Simulation summary

| Crystal | Symmetry | Functional | Result |
|---|---|---|---|
| ordered GaAs$_{0.25}$P$_{0.25}$Sb$_{0.5}$ | Pm | PBE | avg. distance from As to its 4 NNs 2.502 Å; avg. distance from P to its 4 NNs 2.437 Å |
| Al$_5$AsGaPSb$_4$ | Pm | PBE | avg. distance from As to its 4 NNs 2.532 Å; avg. distance from Sb to its 4 NNs 2.665 Å |
| AlAsIn$_5$NSb$_4$ | Pm | r²SCAN | avg. distance from As to its 4 NNs 2.641 Å; avg. distance from N to its 4 NNs 2.310 Å |
| ordered In$_{0.5}$Ga$_{0.25}$Al$_{0.25}$Sb$_{0.625}$As$_{0.375}$ | Pm | LDA | avg. distance from As to its 4 NNs 2.557 Å; avg. distance from Sb to its 4 NNs 2.709 Å |
| In2GaAlSb2As2 | Pmm2 | PBEsol | avg. distance from As to its 4 NNs 2.585 Å |
| AsGa$_5$InP$_3$Sb$_2$ | Pm | PBEsol | avg. distance from As to its 4 NNs 2.512 Å; avg. distance from Sb to its 4 NNs 2.605 Å |
| ordered In$_{0.625}$Al$_{0.375}$As$_{0.125}$P$_{0.125}$Sb$_{0.75}$ | Pm | PBEsol | avg. distance from As to its 4 NNs 2.600 Å; avg. distance from P to its 4 NNs 2.510 Å |
| Al$_5$As$_3$GaPSb$_2$ | Pm | PBE | avg. distance from As to its 4 NNs 2.505 Å; avg. distance from Sb to its 4 NNs 2.631 Å |
| GaAl5PSb3As2 | Pm | PBE | avg. distance from As to its 4 NNs 2.524 Å; avg. distance from Sb to its 4 NNs 2.651 Å |
| ordered In$_{0.25}$Ga$_{0.5}$Al$_{0.25}$As | Cm | r²SCAN | avg. distance from As to its 4 NNs 2.505 Å |
| ordered Ga$_{0.5}$Al$_{0.5}$As$_{0.25}$P$_{0.75}$ | Pm | PBEsol | avg. distance from As to its 4 NNs 2.434 Å; avg. distance from P to its 4 NNs 2.369 Å |
| In5GaAsN5 | Cm | PBE | avg. distance from As to its 4 NNs 2.502 Å; avg. distance from N to its 4 NNs 2.190 Å |
| AsNa$_6$PS$_4$Se$_4$ | P1 | PBEsol | avg. distance from As to its 4 NNs 2.270 Å |
| AsB$_4$N$_2$P | P1 | r2SCAN+D3(BJ) | avg. distance from As to its 4 NNs 1.999 Å |
| AsGa$_3$In$_3$P$_3$Sb$_2$ | Cm | PBEsol | avg. distance from As to its 4 NNs 2.563 Å; avg. distance from Sb to its 4 NNs 2.708 Å |
| Ga3Al5Sb7As | P1 | r²SCAN | avg. distance from As to its 4 NNs 2.521 Å |
| Ga2Al2BiAs3 | Fmm2 | PBEsol | avg. distance from As to its 4 NNs 2.484 Å |
| ordered Ga$_{0.5}$Al$_{0.5}$Sb$_{0.25}$As$_{0.75}$ | Fmm2 | PBE | avg. distance from As to its 4 NNs 2.503 Å |
| As$_2$In$_4$NSb | Pm | PBE | avg. distance from As to its 4 NNs 2.675 Å; avg. distance from N to its 4 NNs 2.289 Å |
| AsIn$_6$P$_4$Sb | Pm | PBEsol | avg. distance from As to its 4 NNs 2.639 Å; avg. distance from Sb to its 4 NNs 2.754 Å |
| ordered In$_{0.5}$Ga$_{0.5}$P$_{0.25}$Sb$_{0.375}$As$_{0.375}$ | C2 | PBE | avg. distance from As to its 4 NNs 2.597 Å; avg. distance from Sb to its 4 NNs 2.737 Å |
| AsCdTe$_3$ | C2/m | PBE+D3(BJ) | avg. distance from As to its 4 NNs 2.563 Å |
| In6Ga4P6SbAs3 | Pm | PBE | avg. distance from As to its 4 NNs 2.593 Å; avg. distance from Sb to its 4 NNs 2.650 Å |
| AsIn$_3$Sb$_2$ | Cmc2$_1$ | PBEsol | avg. distance from As to its 4 NNs 2.647 Å |
| CdZnAsPS6 | P1 | PBE+D3(BJ) | avg. distance from As to its 4 NNs 2.219 Å |
| As$_3$GaIn$_5$Sb$_3$ | Cm | r²SCAN | avg. distance from As to its 4 NNs 2.648 Å; avg. distance from Sb to its 4 NNs 2.782 Å |
| AsPV2O8 | Amm2 | PBE | avg. distance from As to its 4 NNs 1.731 Å |
| ordered In$_{0.6}$Ga$_{0.4}$P$_{0.6}$Sb$_{0.2}$As$_{0.2}$ | Pm | PBE | avg. distance from As to its 4 NNs 2.578 Å; avg. distance from Sb to its 4 NNs 2.718 Å |
| AsBi$_6$Cl$_2$O$_8$PSb$_2$ | P1 | PBE | avg. distance from As to its 4 NNs 2.952 Å |
| As$_3$Ga$_2$In$_2$N | Fmm2 | PBEsol | avg. distance from As to its 4 NNs 2.542 Å |
| Ga5AlSb2As4 | P1 | r²SCAN | avg. distance from As to its 4 NNs 2.477 Å |
| As$_3$In$_2$N$_8$Sc$_3$ | Pm | r²SCAN | avg. distance from As to its 4 NNs 2.251 Å |